{"compound": "tetragonal VCs₂F₄", "space_group": "I4/mmm", "system": "(100) surface plane, film 6.3 angstroms in thickness", "method": "r²SCAN", "remark": "not the ground state", "VBM depth below vacuum [eV]": 1.31}
{"compound": "monoclinic PdFe₅", "space_group": "P2/m", "method": "r²SCAN", "magnetic moment [μ_B/atom]": 2.44}
{"compound": "ZrHf2Ta2Co", "space_group": "I-4m2", "method": "SevenNet-0 (machine-learned potential)", "remark": "doubtful: it relaxed to a cell whose proportions differ from the given one's by over 8%", "mean atomic volume [A^3/atom]": 19.1}
{"compound": "Au3Ag2In4", "space_group": "P3m1", "method": "r2SCAN+D3(BJ)", "remark": "doubtful", "density of electronic states g(E) within roughly 0.2 eV on either side of the Fermi level [states/eV per atom]": 0.333}
{"compound": "NiCr2S4", "space_group": "C2/m", "system": "(001) surface, 5.1 Å film", "method": "GGA-PBEsol", "γ_surf [J/m2]": 1.21}
{"compound": "hexagonal Sn₂V", "space_group": "P6₄22", "system": "(0001) surface plane, film 4.9 angstroms in thickness", "method": "GGA-PBEsol", "average nearest-neighbor distance [Å]": 2.827, "slab thickness between the outermost nuclei [Å]": 2.707, "min. internuclear distance [Å]": 2.827}
{"compound": "cubic AgAuMg₂", "space_group": "Fm3̄m", "system": "(110) surface plane, film 13.9 angstroms in thickness", "method": "WC", "density of electronic states g(E) within roughly 0.2 eV on either side of the Fermi level [states/eV per atom]": 0.327}
{"compound": "W4Se3Te5", "space_group": "P3m1", "system": "As substituting for Te (site 3 of 5), 1 in 15", "method": "r2SCAN+rVV10", "remark": "doubtful", "net spin magnetization integrated over the cell [μ_B]": 0.250, "maximum spin magnetic moment on a single atom [μ_B]": 0.053}